Computed values

Crystal, Case, Theory, Remark, Result
perovskite SrTiO3 with 7 Sn for Ti in 8 formula units, "one quasi-random cell, stress-free, space group P-1, pseudocubic axes a ≤ b ≤ c, single domain at 0 K and fixed strain", DFT (LDA), the same calculation in r2SCAN+rVV10 missed its lab check; omits the quantum motion that keeps real SrTiO3 non-polar, Tr(ε_static)/3 20.2; total (electronic + ionic) dielectric constant along a 20.8; static dielectric constant along b 20.3; static relative permittivity along the c axis 19.5
monoclinic Hf0.5Zr0.5O2 (P21/c) alloyed with Ce at 6.25% of the metal sites, "coherent with the (001) plane of the polar phase at -3% biaxial strain, in its own most stable orientation, one SQS supercell (Hf15Zr15Ce2O64)", DFT (r2SCAN), not checked against measurements, "average clamped static dielectric constant 18.7; zero-frequency out-of-plane permittivity, strain-clamped, with the long axis along the film normal and an in-plane twofold axis 16.2; mean high-frequency relative permittivity 4.84; smallest principal component of the clamped static dielectric tensor 15.9; intermediate principal clamped static permittivity ε^S 19.5; largest principal static relative permittivity ε^S 20.8"
polar orthorhombic (Pca21) Hf0.5Zr0.5O2 with Mn on 6.25% of the cation sites and compensating vacancies on 3.12% of the O sites, "stress-free, one quasi-random Hf15Zr15Mn2O62 cell", DFT (LDA), -, "average clamped static dielectric constant 22.9; clamped static relative permittivity along a (long axis) 19.9; ε_b at fixed strain (static) 23.8; ε_c at fixed strain (static, polar axis) 24.9"
polar o-ZrO2 with 12.5% of the cations replaced by Fe and 3.12% of the O sites left vacant as compensation, "zero pressure, one Zr28Fe4O62 SQS", DFT-PBEsol, -, "average clamped static dielectric constant 30.1; clamped static relative permittivity along a (long axis) 23.5; ε_b at fixed strain (static) 30.2; ε_c at fixed strain (static, polar axis) 36.8"
TiO2 (anatase), "(101)-oriented film under 0% biaxial strain, space group I41/amd, axes of the ideal anatase cell, single domain, 0 K, constant strain", r2SCAN+rVV10 with PBEsol's Born charges and ε∞, this method missed its lab check, Tr(ε_static)/3 47.7; zero-frequency dielectric constant for E ⊥ film plane 53.7; total (electronic + ionic) dielectric constant along a 57.8; static dielectric constant along b 57.7; static relative permittivity along the c axis 27.7
Pca2₁ ZrO2 with 6.25% Te on the cation sites, "zero pressure, one Zr30Te2O64 SQS", r2SCAN+rVV10, -, "average clamped static dielectric constant 25.7; clamped static relative permittivity along a (long axis) 23.2; ε_b at fixed strain (static) 27.8; ε_c at fixed strain (static, polar axis) 26.2"
rutile TiO2–SiO2 with (100) superlattice ordering, "1 and 1 cation planes in turn, stress-free, space group Cmmm, the ideal rutile cell's axes, single domain at 0 K and fixed strain", DFT-PBEsol, the same calculation in r2SCAN+rVV10 missed its lab check; undoped rutile TiO2 comes out much too soft, Tr(ε_static)/3 159; out-of-plane static relative permittivity 27.3; total (electronic + ionic) dielectric constant along a 27.4; static dielectric constant along b 27.4; static relative permittivity along the c axis 422
monoclinic (P21/c) HfO2 with La on 6.25% of the cation sites and compensating vacancies on 1.56% of the O sites, "clamped to the polar phase's (111) plane at +2% biaxial strain, in its own lowest orientation, one quasi-random Hf30La2O63 cell", DFT-PBEsol, not checked against measurements, "average clamped static dielectric constant 20.0; out-of-plane static dielectric constant (constant strain, long axis ~55° and twofold axis ~55° from the film normal, normal inside the obtuse angle) 20.6; mean high-frequency relative permittivity 5.09; smallest principal component of the clamped static dielectric tensor 16.9; intermediate principal clamped static permittivity ε^S 20.9; largest principal static relative permittivity ε^S 22.2"
Si-doped tetragonal Hf0.5Zr0.5O2 (P42/nmc) with 9.38% of the cation sites substituted, "zero pressure, one Zr15Hf14Si3O64 SQS", DFT-PBEsol, "the same calculation in r2SCAN+rVV10 missed its lab check; the tetragonal cell is distorted, and is tetragonal only on average; the cell is held, and may deform if free", average clamped static dielectric constant 50.6; smallest principal component of the clamped static dielectric tensor 19.7; intermediate principal clamped static permittivity ε^S 43.5; largest principal static relative permittivity ε^S 88.7
a (001) superlattice of perovskite SrTiO3 and LaAlO3, "2 and 2 cation planes in turn, stress-free, space group P4bm, pseudocubic axes a ≤ b, single domain at 0 K and fixed strain", DFT (LDA), the same calculation in r2SCAN+rVV10 missed its lab check; omits the quantum motion that keeps real SrTiO3 non-polar, Tr(ε_static)/3 50.8; out-of-plane static relative permittivity 30.2; total (electronic + ionic) dielectric constant along a 61.1; static dielectric constant along b 61.1; static relative permittivity along the c axis 30.2
polar orthorhombic (Pca21) ZrO2 with Zn on 3.12% of the cation sites and W on 3.12% of the cation sites, "zero pressure, one Zr30ZnWO64 SQS", DFT (LDA), -, "average clamped static dielectric constant 25.5; clamped static relative permittivity along a (long axis) 22.0; ε_b at fixed strain (static) 27.8; ε_c at fixed strain (static, polar axis) 26.7"
P21/c-phase ZrO2 doped with silicon (3.12% of cations) and containing uncompensated oxygen vacancies (3.12% of oxygen sites), "zero pressure, one Zr31SiO62 SQS", DFT (LDA), not checked against measurements, average clamped static dielectric constant 20.3; mean high-frequency relative permittivity 5.87; smallest principal component of the clamped static dielectric tensor 17.4; intermediate principal clamped static permittivity ε^S 20.4; largest principal static relative permittivity ε^S 22.9
polar o-HfO2 with 12.5% of the cations replaced by Tm and 3.12% of the O sites left vacant as compensation, "zero pressure, one Hf28Tm4O62 SQS", DFT (r2SCAN), -, "average clamped static dielectric constant 22.1; clamped static relative permittivity along a (long axis) 19.2; ε_b at fixed strain (static) 22.6; ε_c at fixed strain (static, polar axis) 24.4"
"(In + Ta)-doped rutile TiO2 (8-f.u. cell, Ti sites substituted with 4 In and 4 Ta)", "lowest arrangement found, stress-free, space group P-421m, the ideal rutile cell's axes a ≤ b, single domain at 0 K and fixed strain", DFT (LDA), the same calculation in r2SCAN+rVV10 missed its lab check; undoped rutile TiO2 comes out much too soft, Tr(ε_static)/3 27.5; total (electronic + ionic) dielectric constant along a 30.8; static dielectric constant along b 30.8; static relative permittivity along the c axis 20.8
tetragonal (P42/nmc) HfO2 with La on 6.25% of the cation sites and Mo on 3.12% of the cation sites, "stress-free, one quasi-random Hf29La2MoO64 cell", DFT (r2SCAN), "the same calculation in r2SCAN+rVV10 missed its lab check; the tetragonal cell is distorted, and is tetragonal only on average", average clamped static dielectric constant 37.1; smallest principal component of the clamped static dielectric tensor 22.6; intermediate principal clamped static permittivity ε^S 40.1; largest principal static relative permittivity ε^S 48.6
"(Al, F) co-substituted perovskite SrTiO3 (1 Al on Ti sites and 1 F on O sites per 4 formula units)", "lowest-energy configuration found, zero stress, space group P4, pseudocubic axes a ≤ b ≤ c, single-domain response at 0 K and constant strain", r2SCAN+rVV10 with PBEsol's Born charges and ε∞, "this method missed its lab check; the cell is polar, so this may be a frozen ferroelectric's response; omits the quantum motion that keeps real SrTiO3 non-polar", Tr(ε_static)/3 88.7; total (electronic + ionic) dielectric constant along a 99.2; static dielectric constant along b 99.2; static relative permittivity along the c axis 67.8
tetragonal (P42/nmc) HfO2 with In on 6.25% of the cation sites and Ta on 6.25% of the cation sites, "stress-free, one quasi-random Hf28In2Ta2O64 cell", DFT (LDA), "the same calculation in r2SCAN+rVV10 missed its lab check; the tetragonal cell is distorted, and is tetragonal only on average", average clamped static dielectric constant 49.6; smallest principal component of the clamped static dielectric tensor 18.9; intermediate principal clamped static permittivity ε^S 59.2; largest principal static relative permittivity ε^S 70.8
polar o-Hf0.5Zr0.5O2 with 6.25% of the cations replaced by La and 1.56% of the O sites left vacant as compensation, "film orientation (001), -2% biaxial strain, Hf15Zr15La2O63 simulation cell, one quasi-random structure", DFT-PBEsol, not checked against measurements, "average clamped static dielectric constant 24.1; film k value (static, out-of-plane, fixed strain) 27.1; mean high-frequency relative permittivity 5.31; clamped static relative permittivity along a (long axis) 20.7; ε_b at fixed strain (static) 24.4; ε_c at fixed strain (static, polar axis) 27.1"
Ruddlesden-Popper Sr3Ti2O7 with 1 La for Sr and 1 Sc for Ti in 2 formula units, "lowest arrangement found, stress-free, space group P1, the ideal Ruddlesden-Popper cell's axes a ≤ b, single domain at 0 K and fixed strain", DFT (LDA), "the same calculation in r2SCAN+rVV10 missed its lab check; the cell is polar, so this may be a frozen ferroelectric's response", Tr(ε_static)/3 50.6; total (electronic + ionic) dielectric constant along a 72.4; static dielectric constant along b 55.6; static relative permittivity along the c axis 23.8
O-deficient monoclinic Hf0.5Zr0.5O2 (P21/c) with 3.12% of O sites vacant and uncompensated, "coherent with the (111) plane of the polar phase at 0% biaxial strain, in its own most stable orientation, one SQS supercell (Hf16Zr16O62)", DFT (r2SCAN), not checked against measurements; the monoclinic phase is strongly distorted, "average clamped static dielectric constant 26.3; static permittivity normal to the film at fixed strain, with its long axis at about 55° to the film's normal, its twofold axis at about 55° to the film's normal and the normal within its acute angle 21.8; mean high-frequency relative permittivity 5.08; smallest principal component of the clamped static dielectric tensor 16.6; intermediate principal clamped static permittivity ε^S 24.2; largest principal static relative permittivity ε^S 38.1"
monoclinic (P21/c) ZrO2 with Y on 18.8% of the cation sites and compensating vacancies on 4.69% of the O sites, "stress-free, one quasi-random Zr26Y6O61 cell", DFT (r2SCAN), -, average clamped static dielectric constant 19.1; mean high-frequency relative permittivity 4.58; smallest principal component of the clamped static dielectric tensor 16.9; intermediate principal clamped static permittivity ε^S 19.7; largest principal static relative permittivity ε^S 20.8
TiO2 in the rutile structure, "epitaxial (110) film retaining 25% of the pseudomorphic strain on IrO2, space group P42/mnm, indexed on the ideal rutile cell with a ≤ b, monodomain, fixed strain, T = 0 K", DFT (LDA), the same calculation in r2SCAN+rVV10 missed its lab check; functionals disagree on whether it's polar; undoped rutile TiO2 comes out much too soft, Tr(ε_static)/3 670; zero-frequency dielectric constant for E ⊥ film plane 285; total (electronic + ionic) dielectric constant along a 291; static dielectric constant along b 291; static relative permittivity along the c axis 1430
"Ge-doped, O-deficient polar orthorhombic Pca2_1 ZrO2 with Ge on 6.25% of cation sites and uncompensated vacancies on 3.12% of O sites", "zero pressure, one Zr30Ge2O62 SQS", r2SCAN+rVV10, not checked against measurements, "average clamped static dielectric constant 26.4; mean high-frequency relative permittivity 5.10; clamped static relative permittivity along a (long axis) 25.1; ε_b at fixed strain (static) 25.9; ε_c at fixed strain (static, polar axis) 28.3"
monoclinic (P21/c) Hf0.5Zr0.5O2 with Al on 12.5% of the cation sites and Nb on 12.5% of the cation sites, "stress-free, one quasi-random Hf12Zr12Al4Nb4O64 cell", r2SCAN+rVV10, -, average clamped static dielectric constant 20.1; smallest principal component of the clamped static dielectric tensor 16.7; intermediate principal clamped static permittivity ε^S 21.0; largest principal static relative permittivity ε^S 22.7